Calculated properties

According to optB86b-vdW, Be4Sn4P6BiSb [P1, triclinic] (remark: doubtful: it includes the strain energy of another functional's geometry) has an energy of mixing from Be2Sn2P3Sb and Be2Sn2P3Bi in the C2 structure of 0.561 meV/atom.